DFT results

At the RPBE level, W diffusion along the (101̄3)[12̄10] symmetric tilt grain boundary in hcp Ru (remark: the same calculation in r2SCAN missed its lab check) shows a ΔE_seg (reference: most stable solute site in bulk Ru, negative = segregation favored) of -0.25 eV.